Simulation summary

formula, symmetry, case, theory, remark, result
electron-impact dissociative attachment of CF3CH=CF2 gas producing CF3CCF2 + H⁻, -, "parent molecule: 1,1,3,3,3-pentafluoropropene", r²SCAN-D4//ωB97X-D3(BJ), not checked against measurements, thermodynamic threshold energy at 0 K 4.14 eV
gaseous SiCl(NH2)2, -, name: diamidochlorosilicon, ωB97M-V without VV10//ωB97X-D3(BJ), not checked against measurements, mean static electronic polarizability ⟨α⟩ 9.45 Å3
gas-phase reaction SiMe3(NEt2) → SiMe3(NHEt) + C2H4, -, -, r²SCAN-D4//PBE0-D3(BJ), not checked against measurements, ΔH(298 K) of reaction 76.0 kJ/mol
fluorinated (-111) surface of monoclinic HfO2 with 18.3 F atoms per nm², -, "In atom (in C2H6In; bonded to 2 C, and to 2 F of the surface) of reacted InMe3 (split into C2H6In (on F) and CH3 (on Hf)), surface coverage 0.76 nm⁻²", HSE06 ΔSCF on r²SCAN+rVV10 geometries, "its lab check passed, but had no case like this; the surface is metastable, as it has a lower form; its calibration, in a metal, may not carry over; other products may be lower", binding energy E_b of the indium 3d5/2 level with respect to the vacuum level of the surface without adsorbates (calibrated to one measured line) 452.20 eV
gas-phase dissociation AlMe2(acac) → AlMe2 + acac, -, acac: acetylacetonato, PBE0-D3(BJ)//ωB97X-D3(BJ), not checked against measurements, bond cleavage energy at 0 K 5.74 eV
an isolated pair of neutral H and Cr atoms, -, "lowest electronic state found, relative to the separate atoms", scalar-relativistic LDA, not checked against measurements, V(r = 1.2 Å) -0.800 eV; V(r = 1.3 Å) -1.731 eV
gaseous RuCpMe(CO)2, -, name: dicarbonyl(cyclopentadienyl)(methyl)ruthenium, binary-encounter-Bethe (BEB) theory on Hartree-Fock orbitals with an ωB97M-V threshold, not checked against measurements; Hartree-Fock's electronic state may differ from DFT's, total ionisation cross section σ_ion for 10 eV electrons 0.421 Å²; total ionisation cross section σ_ion for 12 eV electrons 1.34 Å²; total ionisation cross section σ_ion for 15 eV electrons 3.19 Å²; total ionisation cross section σ_ion for 20 eV electrons 7.47 Å²; total ionisation cross section σ_ion for 30 eV electrons 14.7 Å²; total ionisation cross section σ_ion for 50 eV electrons 21.2 Å²
gaseous [RhCl(CO)2]2, -, -, PBE0-D3(BJ), -, "Rh-L bond length (L bound through Cl) 2.384 angstrom; Rh-L bond length (L bound through C) 1.836 angstrom; IAO atomic charge at the Rh centre 0.38 e; net atomic charge of the central rhodium atom by Bader partitioning 0.60 e; M–M distance, where M is the central atom 3.503 angstrom"
reaction of the HF2⁻ anion with MoO2(OH)–OMoO2OH (model compound for MoO3) that cleaves the Mo–O linkage in water, -, "microsolvated by 3 extra waters, 1 mol/L etchant, metal binds the entering ligand first", LC-ωPBE-D3(BJ)/SMD//B3LYP-D4, "this method missed its lab check; rough, as its top isn't a saddle; the metal has fewer neighbors than in many solids, so may react far more easily than its film; the metal may hold too few waters; ωB97M-V's barriers on metals are below measured ones; forms with a further bridge, which can be much lower, were left out", Δ‡G at 25 °C (greatest increase from the reactants or any preceding local minimum) 35.3 kJ/mol; base-10 logarithm of the per-bond Eyring rate in s⁻¹ at 25 °C and an etchant concentration of 1 mol L⁻¹ 6.6
single Ti atom on freestanding pristine monolayer 1T-HfS2, -, -, r²SCAN+rVV10, not checked against measurements; assumes that the spin changes freely, barrier to cross the sheet from its landing position 3.31 eV
elementary step *AlCl → *Al + *Cl on Co(0001), -, -, rev-vdW-DF2, this method puts whole depositions too far uphill, "reaction energy relative to isolated adsorbed species, without coadsorbate interactions 0.43 eV"
am-InGaZnO4, -, "O atom (bonded to 1 In, 1 Ga and 2 Zn; to 1 In, 1 Ga and 1 Zn without the defect; 3.71 Å from the defect) at an O vacancy holding one H (charge +1; as H on metal; the missing O was bonded to 1 Ga and 2 Zn; nearest metals Zn at 1.8 Å, Zn at 2.6 Å, Ga at 3.5 Å, Zn at 3.6 Å and Zn at 3.6 Å)", r²SCAN, "not checked against measurements; a learned potential made the glass; includes a lasting rearrangement of the glass; without the cell's charged background, about 0.2 eV higher per unit of positive charge; with the core hole its sign may differ", "initial-state O 1s core-level shift (CLS) from the mean O binding energy in the defect-free film -0.21 eV; O 1s binding energy shift in the initial-state approximation, relative to the same atom without the defect 0.58 eV"
"AlN(0001), with three F for every four top Al atoms", -, "reaction AlCl2* + F* + HCl(g) → AlCl3* + HF(g) at a top Al atom (originally bonded to 3 N and 3 F), 1.33 nm² surface cell", ωB97M-V//r²SCAN+rVV10, not checked against measurements; the polar slab has an unscreened field, reaction energy for uptake of the ligand -0.02 eV
H-covered Si(001)-2×1, -, "reaction AsH3(g) + H* → AsH2* + H2(g) (exchange with a surface group; the two bonds swap partners) at a surface Ge atom next to Ge, 2.36 nm² cell", transition-state theory on ωB97M-V//r²SCAN+rVV10, not checked against measurements, "log10 of the gas-surface reaction rate in s⁻¹ per free site at a reactant gas pressure of 1 Torr and 400 °C -13.0; log10 of the gas-surface reaction rate in s⁻¹ per free site at a reactant gas pressure of 1 Torr and 600 °C -9.2; log10 of the gas-surface reaction rate in s⁻¹ per free site at a reactant gas pressure of 1 Torr and 800 °C -6.8; log10 of the gas-surface reaction rate in s⁻¹ per free site at a reactant gas pressure of 1 Torr and 1000 °C -5.1; base-10 logarithm of the rate constant (s⁻¹) at 400 °C, with the adsorbed state as the initial state -5.1"
the reaction NH3* + Cl* → NH2* + HCl* on Al-terminated RuAl(100), -, -, harmonic transition-state theory on optB88-vdW//rev-vdW-DF2, the same calculation in rev-vdW-DF2 missed its lab check on barriers, "log10(k_rev/s⁻¹) at 300 °C, per site at unit coverages 10.9"
clean Mo(110) surface, -, "reaction MoOF4 → MoF4* + O*, 1.12 nm² supercell", optB88-vdW//r²SCAN+rVV10, r2SCAN+rVV10 missed its lab check on barriers; a higher saddle may lie on the way; a lower path may exist, transition-state energy relative to the separated reactants -3.56 eV; maximum activation energy from any minimum along the reaction path 0.06 eV
gaseous MoCl(NMe2), -, name: chloro(dimethylamido)molybdenum, PBE0-D3(BJ)//ωB97X-D3(BJ), -, "triplet–quintet electronic energy gap, E(triplet) − E(quintet) 0.82 eV"
"Ge(100)-(2×1):H, one H per surface dimer atom", -, "reaction Ge-H* + Hf(NEtMe)4 → Ge-Hf(NEtMe)3* + HNEtMe (ligand exchange on a hydrogen-ended surface), 1.28 nm² surface cell", r²SCAN+rVV10, -, "ZPE correction to the activation barrier, relative to the adsorbed state -0.03 eV; ZPE contribution to the saddle-point energy relative to the separated reactants -0.02 eV; ZPE shift of the initial-state adsorption energy (before reaction) 0.01 eV; ZPE(separated products) − ZPE(separated reactants) 0.14 eV"
the gas-phase dissociation SiEt(NMe2) → SiEt + NMe2, -, -, CCSD(T)//ωB97X-D3(BJ), not checked against measurements, bond cleavage energy at 0 K 4.06 eV
the gas-phase ligand exchange BCl3 + SiH2Cl2 → BHCl2 + SiHCl3, -, -, transition-state theory with Eckart tunneling on r²SCAN-D4//ωB97X-D3(BJ), not checked against measurements, log₁₀[k_∞(100 °C)/(cm³ molec⁻¹ s⁻¹)] -26.7; log₁₀[k_∞(200 °C)/(cm³ molec⁻¹ s⁻¹)] -24.2; log₁₀[k_∞(300 °C)/(cm³ molec⁻¹ s⁻¹)] -22.5; log₁₀[k_∞(400 °C)/(cm³ molec⁻¹ s⁻¹)] -21.3
4H-SiC(0001) with a monolayer of OH (one on each top Si site), -, "surface O atom (bonded to H and Si, and to O of the adsorbate; donating an H bond to O; level with the adsorbate-free surface's top heavy atom) beside adsorbed atomic O, surface coverage 1.02 nm⁻²", r²SCAN on r²SCAN+rVV10 geometries, "an idealized termination; at best metastable, as a reacted form is lower; less sure, as electrons probably drifted into a level that the hole pulls down", "net Bader charge of the core-ionized oxygen atom, core-hole charge included -0.64 e"
HCO/CoAl(110) with mixed Al/Co termination, -, -, rev-vdW-DF2, -, "net Bader charge of the adsorbate -1.09 e; work-function difference between the surface with and without the adsorbate, one adsorbate per 0.91 nm² -0.10 eV; harmonic ν_max of the adsorbate 2900 cm-1"
Sr + Hg system (two neutral atoms in free space), -, putative electronic ground state, scalar-relativistic r²SCAN, -, HOMO eigenvalue at an interatomic distance of 0.8 Å -3.66 eV; HOMO eigenvalue at an interatomic distance of 0.9 Å -3.51 eV; HOMO eigenvalue at an interatomic distance of 1 Å -3.49 eV; HOMO eigenvalue at an interatomic distance of 1.1 Å -3.48 eV; HOMO eigenvalue at an interatomic distance of 1.2 Å -3.44 eV; HOMO eigenvalue at an interatomic distance of 1.3 Å -3.34 eV
RuO4 adsorbed on Ru(0001)-(2×2)-O with 0.25 ML O in hcp hollows, -, "not dissociated, surface concentration 0.99E14 cm-2", rev-vdW-DF2, "not checked against measurements; partly dissociated, with a bond stretched by over 18%; at best metastable, as a reacted form is lower in r2SCAN+rVV10", E_ads (negative for stable adsorption) -3.13 eV
ScAl, "Pm-3m, cubic", "Al self-interstitial, Al-Al split interstitial at an Al site, axis close to ⟨-111⟩", PBEsol + dilute-defect thermodynamics with r²SCAN vibrations, not checked against measurements, log₁₀ of the thermal-equilibrium defect concentration per lattice site at 400 °C at exact stoichiometry -21.5; log₁₀ of the thermal-equilibrium defect concentration per lattice site at 400 °C for an 0.2 at.% Al excess -19.7; log₁₀ of the thermal-equilibrium defect concentration per lattice site at 400 °C for an 0.2 at.% Sc excess -23.2
"Si(100) slab with HCl uptake of 3.4 molecules per square nanometre, built from the bare p(2×2) surface with buckled dimers", -, "removal of one surface atom as SiCl(g), 1.18 nm² surface cell", rev-vdW-DF2//r²SCAN+rVV10, not checked against measurements; an upper bound, "removal energy at the easiest site found, with any ligands taken from the surface 5.83 eV"
"wurtzite Al0.67Sc0.33N with substitutional Be on 6.25% of cations, charge-compensated by N vacancies on 2.08% of the N sublattice", -, "cell and ions relaxed to zero stress, single Al29Sc16Be3N47 SQS cell", r²SCAN, not checked against measurements, lattice constant a 3.256 angstrom; c-axis lattice constant 4.999 angstrom
3C-GaP, -, "Ge dopant on a Ga site, net charge +1 e", r²SCAN, -, on-site IFC of Ge (isotropic) 13.2 eV/Å²
gas-phase DEA channel Si(NH2)4 + e⁻ → Si(NH2)3 + NH2⁻, -, -, B2GP-PLYP-D3(BJ)//ωB97X-D3(BJ), not checked against measurements, thermodynamic threshold energy at 0 K 4.15 eV
substitutional Cl on Si sites at the Σ11 (113)[1-10] symmetric tilt grain boundary of fluorite-type CoSi2, -, one solute per 0.94 nm² of boundary area, r²SCAN, not checked against measurements; may not be fully relaxed, impurity segregation energy at the most favourable site with respect to a substitutional lattice site in bulk CoSi2 (negative = exothermic) -1.25 eV
WCl6 on fluorinated α-Al2O3(0001) with 15.3 bridging F/nm², -, "not dissociated, surface concentration 0.73E14 cm-2", r²SCAN+rVV10, -, "adsorption-induced deformation energy of the surface 0.00 eV; deformation energy of the adsorbate 0.00 eV; interaction energy (E_int) of the distorted fragments, adsorbate and surface -0.38 eV; nonlocal dispersion component of E_ads -0.31 eV"
(01-12) facet of InF3, -, "reaction In(TMEDA)* + 3 F* → In vacancy + InF3(TMEDA)(g) (TMEDA = tetramethylethylenediamine) at a top In atom (originally bonded to 6 F), 1.17 nm² surface cell", rev-vdW-DF2//r²SCAN+rVV10, not checked against measurements, energy required for desorption of the etch product 4.14 eV